Simulation summary

harmonic transition-state theory on optB88-vdW//rev-vdW-DF2 gives HCHO* dissociation to HCO* and H* on the Ru(0001) surface at a Cp precoverage of 1.9 nm⁻² (periodic surface cell of 1.59 square nanometres) (remark: the same calculation in rev-vdW-DF2 missed its lab check on clean surfaces' barriers; may be too fast, as any rise to the separated fragments isn't counted; a reactant or product has no intact minimum) a log10 of the forward rate coefficient in s⁻¹ at 200 °C of 12.0, a log10 of the forward rate coefficient in s⁻¹ at 300 °C of 12.2 and a log10 of the forward rate coefficient in s⁻¹ at 400 °C of 12.3.

PBEsol ΔSCF on r²SCAN+rVV10 geometries gives an F atom (in C4F2; bonded to C; F-C 1.38 Å) of reacted hexafluorobutadiene (split into 4 × F (on Ta) and C4F2 (on Ta)) on clean Ta(110) surface (0.81 nm⁻² coverage) (remark: its lab check passed, but had no case like this; other products may be lower) a F 1s core-level binding energy relative to EF (calibrated against one experimental peak) of 685.32 eV.

BEEF-vdW on rev-vdW-DF2 geometries gives an ordered monolayer of the amine C4H11N (R-NH2 → RNH2*, R = butyl) on bare Ir(111) (3.93 molecules per nm², 1 per cell) (remark: not checked against measurements) a bare-substrate work function of 5.72 eV.

collision-limit rate theory on PBE0-D3(BJ)//ωB97X-D3(BJ) gives the homogeneous gas-phase protolytic reaction between In(OH)F2 and H2O producing In(OH)2F and HF (remark: the same calculation in ωB97M-V missed its lab check on rates; no saddle was found, and the real rate may be far lower) a base-10 logarithm of an upper limit to the limiting high-pressure rate constant k∞ in cm³ molecule⁻¹ s⁻¹ at 100 °C of -12.9, a base-10 logarithm of an upper limit to the limiting high-pressure rate constant k∞ in cm³ molecule⁻¹ s⁻¹ at 200 °C of -12.3, a base-10 logarithm of an upper limit to the limiting high-pressure rate constant k∞ in cm³ molecule⁻¹ s⁻¹ at 300 °C of -11.8 and a base-10 logarithm of an upper limit to the limiting high-pressure rate constant k∞ in cm³ molecule⁻¹ s⁻¹ at 400 °C of -11.4.

HSE06-D3(BJ)//r²SCAN+rVV10 predicts that the reaction Si* + Hacac(g) → Si(acac)* + H* (on O) at a top Si atom (originally bonded to 4 O) on amorphous SiO2 with 1.4 free OH per nm² (1.45 nm² cell) (remark: not checked against measurements; another Si also takes a fifth neighbour, which the equation doesn't show; one patch of a glass that a learned potential made; the site is in a strained three-membered ring; the surface is metastable, as it has a lower form) has a reaction energy of the ligand's uptake of -2.21 eV.

ωB97X-D3(BJ) predicts that the transition state for gas-phase ligand exchange between SiHI2CH3 and Al(CH3)3 to give SiI2(CH3)2 and AlH(CH3)2 (S = 0 pathway) has a r(Si–H) for the bond being broken of 1.62 angstrom, a Mayer bond order for the Si-H bond being cleaved of 0.49, a r(Al–C) for the bond being broken of 2.15 angstrom, a Mayer bond order for the Al-C bond being cleaved of 0.46, a Si-C distance (forming bond) of 2.09 angstrom and a Mayer bond order of the incipient Si···C bond of 0.74.

HSE predicts that vanadium (V, which isn't a vacancy) on Al's site in GaAlSb2 [P-4m2] (an ordered alloy) (remark: spin-orbit coupling matters here, and is left out; less sure for a partly filled d or f shell; this method missed its lab check) has a (0/-) acceptor level above the valence band of 0.74 eV and a (0/-) acceptor level below the conduction band of 0.35 eV.

DD-PBE0 on HSE06 geometries gives a Se_{O} center in m-zirconium dioxide (charge -1, spin 1/2, on the O site with 3 Zr at a mean 2.09 Å, about C1 symmetry, nucleus: Zr with 7 O at 2.04 to 2.34 Å and 1 Se at 3.42 Å, 4.03 Å from the atom with the most spin) a Voronoi atomic spin population ρ of 0.027 electrons.

LAK on r²SCAN geometries predicts that an In atom (bonded to 5 O; 3.85 Å from the defect) at an O vacancy (charge +2; the missing O was bonded to 1 In, 2 Ga and 1 Zn; nearest metals In at 2.0 Å, Ga at 2.0 Å, Zn at 2.2 Å, Ga at 2.4 Å and Ga at 3.4 Å) in amorphous In-Ga-Zn oxide (In:Ga:Zn = 2:3:1) (remark: such values missed their lab check, which had only other elements; a learned potential made the glass; includes a lasting rearrangement of the glass) has a ¹¹⁵In quadrupolar coupling constant C_Q of 215 MHz.

GGA-PBEsol predicts that Mg_6 on unpassivated Si(100) p(2×2) (buckled-dimer reconstruction) (most stable configuration found, no reaction with the surface) (remark: the same calculation in r2SCAN+rVV10 missed its lab check; may include a change of the surface itself; an atom lies within the surface; a cluster changed between flat and heaped in this method) has an energy per atom to break the cluster up completely into isolated adatoms on the surface of 0.14 eV, an energy cost of splitting off one atom as an isolated adatom of 0.30 eV, a formation energy per atom with respect to bulk metal of -0.28 eV, a cluster binding energy per atom with respect to atoms in vacuum (> 0 if bound) of 2.00 eV, an energy to split into supported clusters of 4 and 2 atoms of 0.38 eV and an energy to split into supported clusters of 3 and 3 atoms of 0.76 eV.

r²SCAN gives zirconium nitride (ZrN) [Fm-3m] ((110)[001] shear loading, all other σij = 0) (remark: not checked against measurements; in r2SCAN an instability sets in before the peak) an engineering shear strain γ at the ideal shear strength of 42 %.

r²SCAN gives a single interstitial K atom in a-Ta4N5 (atom relaxed after insertion at the largest voids, unweighted mean over sites) (remark: not checked against measurements; a learned potential made the glass; an estimate, as the glass settled further at some sites) a dissolution energy relative to bulk K of 0.85 eV.

r²SCAN-D4//ωB97X-D3(BJ) gives the homogeneous gas-phase protolytic reaction between B(CH3)(OCH3)2 and CH3OH producing B(OCH3)3 and CH4 (remark: the same calculation in ωB97M-V missed its lab check on activation energies) an enthalpy of the singlet transition state relative to the separated reactants at 298 K of 121.4 kJ/mol.

r²SCAN+rVV10 on rescaled r²SCAN geometries predicts that one B atom captured by the Ta monovacancy in Ta2AlC [P63/mmc] (remark: not checked against measurements; the lowest interstitial has a host atom off its site, which may take a high barrier to reach; in the undisturbed crystal it would dissolve less, bind to vacancies more strongly and perhaps move faster; a site further from the vacancy may bind it more) has a log₁₀ cv for 50% B trapping at 100 °C (cv in vacancies per host atom) of -4.1, a log₁₀ cv for 50% B trapping at 400 °C (cv in vacancies per host atom) of -2.9 and a log₁₀ cv for 50% B trapping at 800 °C (cv in vacancies per host atom) of -2.3.

r²SCAN gives a Zn atom (bonded to 4 O; 3.16 Å from the defect) at an O vacancy holding one H (charge +1; as H on metal; the missing O was bonded to 1 Ga and 3 Zn; nearest metals Zn at 1.8 Å, Zn at 1.8 Å, Zn at 2.2 Å, Ga at 2.7 Å and Zn at 3.3 Å) in amorphous multicomponent oxide with In, Ga and Zn cations in a mole ratio of 1:1:2 (remark: not checked against measurements; a learned potential made the glass; without the cell's charged background, about 0.2 eV higher per unit of positive charge; with the core hole its sign may differ) a Zn 1s BE shift (initial state only) vs. mean Zn BE of the defect-free film of -0.07 eV and an initial-state Zn 1s core-level binding energy shift relative to the same atom in the defect-free structure of 0.05 eV.

RPBE//rev-vdW-DF2 predicts that the reaction HfCpNCl* → HfNCl* + (Cp)* on Hf/N-terminated HfN(100) (remark: the saddle has no imaginary mode on a rigid slab; close to its periodic image, so may depend on the cell's size; the barrier may be too low, as DFT didn't follow the whole path; DFT didn't follow the whole path) has an activation energy from the adsorbed reactant of 1.66 eV.

LDA + Kubo-Greenwood on PBEsol geometries gives a-Ru36W24N40 (quenched from the melt, no thermal motion) (remark: the same calculation in r2SCAN missed its lab check on glasses; a learned potential made the glass) a resistivity at 0 K of 215 micro-ohm cm.

binary-encounter-Bethe (BEB) theory on G0W0 levels//ωB97X-D3(BJ) predicts that gaseous AlMeCl (name: chloro(methyl)aluminium) (remark: not checked against measurements) has a total cross section for ionization by electron impact at 70 eV of 10.1 Å², a total cross section for ionization by electron impact at 100 eV of 9.49 Å², a total cross section for ionization by electron impact at 200 eV of 7.12 Å², a total cross section for ionization by electron impact at 500 eV of 3.99 Å² and a total cross section for ionization by electron impact at 1000 eV of 2.37 Å².

G0W0@ωB97X-D3(BJ)//ωB97X-D3(BJ) predicts that gaseous GeH3Ph (name: phenylgermane) has a binding energy of occupied level 1, counted from the highest, with levels of like energy grouped of 9.3 eV, a binding energy of occupied level 2, counted from the highest, with levels of like energy grouped of 10.9 eV, a binding energy of occupied level 3, counted from the highest, with levels of like energy grouped of 12.1 eV, a binding energy of occupied level 4, counted from the highest, with levels of like energy grouped of 12.4 eV, a binding energy of occupied level 5, counted from the highest, with levels of like energy grouped of 12.8 eV and a binding energy of occupied level 6, counted from the highest, with levels of like energy grouped of 13.6 eV.

ωB97M-V/SMD//B3LYP-D4 gives scission of the hafnium–oxygen bond of Hf(OH)3-OY(OH)2(H2O), a cluster model of doped or mixed HfO2, by HF in water (with 3 extra explicit water molecules and 1 M etchant, route where the new group first attaches to the metal) (remark: this method missed its lab check; includes the metal's uptake of water; the metal may hold too few waters; forms with a further bridge, which can be much lower, were left out) a G_rel of transition state 2 (H transfer and Hf–O bond rupture, 25 °C, zero at the isolated reactants) of -104.9 kJ/mol.

ωB97M-V/SMD//B3LYP-D4 gives the second transition state in the aqueous oxidation of the Ge-Sn bond of Ge(OH)3-SnH3 (a cluster model of GeSn) by peracetic acid (3 further explicit waters, etchant at 1 mol/L, multistep oxidation; at this point: Sn-O forms, Ge-Sn breaks, O-O breaks and 2 H transfers) a Wiberg index of the scissile Ge–Sn bond to the leaving group of 0.66, a partial charge on the central Ge from IAO population analysis of 1.32 e and an IAO charge on the leaving Sn of 0.63 e.

CCSD(T)//ωB97X-D3(BJ) gives the homogeneous gas-phase protolytic reaction between SiHCl3 and CH3CH2OH producing SiCl3OCH2CH3 and H2 a H(products) − H(reactants) at 298 K of -108.3 kJ/mol.

r²SCAN on r²SCAN+rVV10 geometries predicts that a Si atom (in Cl5Si2; bonded to 2 Cl and Si, and to Ge of the surface) of reacted Si2Cl6 (split into Cl5Si2 (on Ge) and Cl (on Si)) on pristine Si0.5Ge0.5(100) with buckled dimers in a p(2×2) arrangement (0.82 nm⁻² coverage) (remark: one random arrangement of the alloy; other products may be lower) has a ground-state QTAIM charge of Si of 1.62 e, a final-state Bader charge of Si, including the core-hole charge of 0.61 e and a Bader electrons gained by the adsorbate upon core-hole creation (overestimates the charge transfer) of 0.64.

r²SCAN gives a Bi_{Si} center in titanium disilicide (TiSi2) [Cmcm] (lowest-energy inequivalent site) a Bi Bader charge of -0.39 e, a Bi site moment, m(Bi) of 0 μ_B, a relaxation volume of 16.6 Å³, a minimum Bi-Si distance of 2.69 angstrom and a minimum Bi-Ti distance of 2.75 angstrom.

r²SCAN with semicore states predicts that a Ga atom (bonded to 4 O at 1.81 to 1.88 Å) (the highest in coupling of 3 such) in a-InGaZnO4 (cooling rate 3 K/ps) (melt-quench model no. 6, without defects) (remark: such values missed their lab check; a learned potential made the glass) has a C_Q (e²qQ/h) of ⁷¹Ga of 18.0 MHz.

r²SCAN on r²SCAN+rVV10 geometries predicts that the reaction Nb-O + CH3OH → Nb-OCH3 + H-O of one molecule with one Nb-O bond in a-Nb2O5 (one bond selected for low E_product, r = 1.8 Å, θ(Nb–O–Nb) = 142°, nearest neighbors of attacked Nb: 5 O, of leaving O: 2 Nb) (remark: the same calculation in r2SCAN+rVV10 missed its lab check on reaction energies; a learned potential made the glass; other bonds change too; the search is unsure in glasses with a metal; the attacked bond doesn't fully break) has an E(product) − E(empty glass) − E(free molecule) of -0.35 eV.

rev-vdW-DF2 predicts that SiH2I2 on the Ni-terminated (100) surface of δ-Ni2Si (axes b < a < c) bearing 5.7 Cl atoms per nm² (periodic surface cell of 1.05 square nanometres) (remark: this method missed its lab check on clean surfaces; an adsorbed state may be short-lived; it may split as it lands) has an adsorption energy, with more negative values meaning stronger binding of -1.44 eV.

HSE gives Hf on In's site next to interstitial O in bixbyite In2O3 [Ia-3] (charge 0, spin 1/2, on the In site with 6 O at a mean 2.19 Å, about C1 symmetry, nucleus: In with 6 O at 2.13 to 2.27 Å, 3.11 Å from the atom with the most spin) (remark: this charge is never the stable one; the isotropic part lacks core polarization) a ¹¹⁵In isotropic hyperfine constant of -46.7 MHz and an axial component of the ¹¹⁵In hyperfine tensor, (A∥ − a_iso)/2 of -1.30 MHz.

r²SCAN + Landauer transport predicts that RuAl (CsCl-type) Σ9[1-10](221) STGB with P on Ru sites (solute coverage 3.75 atoms/nm²) (remark: this method missed its lab check on pure metals' clean boundaries; the solute changed the boundary's structure; may not be converged) has an increase in resistance-area product over the clean boundary of 0.558 fΩ m², a specific resistance of 1.41 fΩ m², a mean probability of electron backscattering at the interface of 66.0 % and a G/A (Landauer) of 0.4685 ×10¹⁵ S/m².

RPBE//r²SCAN+rVV10 gives the reaction Al(CH3)3(g) + H* → Al(CH3)2* + CH4(g) (exchange with a surface group; the molecule's C atom bonds to the surface group's H atom, and the rest of the molecule stays on the surface) at a surface N adatom on H-covered InN(0001)-2×2 with N adatoms (1.30 nm² cell) (remark: not checked against measurements) a forward barrier from an intermediate state of 1.72 eV, a transition-state energy relative to the separated reactants of 0.22 eV and an Eb,rev from an intermediate state of 1.45 eV.

RPBE//r²SCAN+rVV10 predicts that the etch step (*As)2(*AsH)GaF → the surface without it + GaF(g) (GaF leaving; once the site has reacted with 1 HF) on bare GaAs(110) (1.35 nm² cell) (remark: not checked against measurements; it's only for a move to another site) has a ΔEr with products still adsorbed of 1.07 eV.

r²SCAN predicts that La-substituted polar orthorhombic HfO2 with La on 6.25% of cation sites and 1.56% of the O sites vacant to compensate it (in-plane lattice fixed to the polar phase's (111) plane at 0% biaxial strain, most stable orientation of this phase, one Hf30La2O63 special quasirandom structure) (remark: not checked against measurements) has a smallest pseudocubic lattice constant of 5.059 angstrom, a second-longest pseudocubic lattice parameter of 5.111 angstrom and a long-axis lattice parameter of the pseudocubic cell of 5.277 angstrom.